Computed values

According to transition-state theory on optB88-vdW//r2SCAN+rVV10, the reaction AlH3(NMe3) → AlH3* + NMe3 (AlH3(NMe3) = trihydrido(trimethylamine)aluminium) at a full inhibitor layer of (dimethylamino)trimethylsilane (bound by SiMe3(NMe2) + H* → SiC3H9* + C2H7N; 0.7 per nm²) on methylated amorphous SiO2 (a model of SiOCH), with 2.8 Si-CH3 and 1.4 OH per nm² (1.45 nm² cell, gas at 10 Pa) (remark: not checked against measurements; one patch of a glass that a learned potential made; the slab may have a lower form; with estimated vibrations) has a log10 of the rate constant of desorption of the gaseous product in s⁻¹ (250 °C) of 11.7.